At the r2SCAN+D3(BJ) level, monoclinic NbS₄Ta [Pm, #6] shows a ρ_calc of 5.732 g/cm³, a nearest-neighbor distance averaged over all atoms of 2.458 Å, a mean nearest-neighbour (NN) distance of tantalum for a coordination number of 6 of 2.466 Å and a mean nearest-neighbour (NN) distance of niobium for a coordination number of 6 of 2.473 Å.
According to DFT-r2SCAN, triclinic AsMoP [P1, #1] has a ρ_calc of 7.023 g/cm³, a nearest-neighbor distance averaged over all atoms of 2.351 Å, a lattice parameter a of 5.962 Å, a lattice parameter b of 6.084 Å, a unit-cell parameter c of 6.085 Å and an average P nearest-neighbor distance of 2.282 Å.
At the DFT-r2SCAN level, orthorhombic Hf₂NiPdTi₂ [Pmn2₁, #31] shows a ρ_calc of 9.825 g/cm³, a nearest-neighbor distance averaged over all atoms of 2.516 Å, a lattice parameter a of 4.300 Å, a lattice parameter b of 6.447 Å, a unit-cell parameter c of 7.533 Å and a mean nearest-neighbour (NN) distance of nickel for a coordination number of 9 of 2.720 Å.
According to rev-vdW-DF2, Ti2BrCl3I2 [Pm] has a ρ_calc of 3.859 g/cm³, a nearest-neighbor distance averaged over all atoms of 2.515 Å, a lattice parameter a of 6.385 Å, a lattice parameter b of 5.921 Å, a unit-cell parameter c of 6.731 Å and an angle between the a and c axes of the conventional cell of 115.0 deg.
At the DFT-r2SCAN level, Lu4Sn3GeO14 [R-3m] shows a ρ_calc of 8.458 g/cm³, a nearest-neighbor distance averaged over all atoms of 2.044 Å, a lattice parameter a of 7.205 Å, a unit-cell parameter c of 17.72 Å, a mean nearest-neighbour (NN) distance of tin for a coordination number of 6 of 2.046 Å and a mean nearest-neighbour (NN) distance of germanium for a coordination number of 6 of 1.904 Å.
At the DFT-r2SCAN level, monoclinic CSi₂Ti₂V₂ [Cm, #8] shows a ρ_calc of 4.747 g/cm³, a nearest-neighbor distance averaged over all atoms of 2.164 Å, a lattice parameter a of 10.02 Å, a lattice parameter b of 2.983 Å, a unit-cell parameter c of 7.237 Å and an angle between the a and c axes of the conventional cell of 120.7 deg.
According to DFT-r2SCAN, Y3Sc5C2N2S4 [Cm] has a ρ_calc of 4.314 g/cm³, a nearest-neighbor distance averaged over all atoms of 2.429 Å, a lattice parameter a of 12.23 Å, a lattice parameter b of 7.004 Å, a unit-cell parameter c of 7.268 Å and an angle between the a and c axes of the conventional cell of 123.8 deg.
According to DFT-PBEsol, triclinic Cr₂GeS₂Se₄V [P1, #1] has a ρ_calc of 5.344 g/cm³, a nearest-neighbor distance averaged over all atoms of 2.411 Å, a lattice parameter a of 6.256 Å, a lattice parameter b of 6.260 Å, a unit-cell parameter c of 6.585 Å and a mean nearest-neighbour (NN) distance of selenium for a coordination number of 4 of 2.526 Å.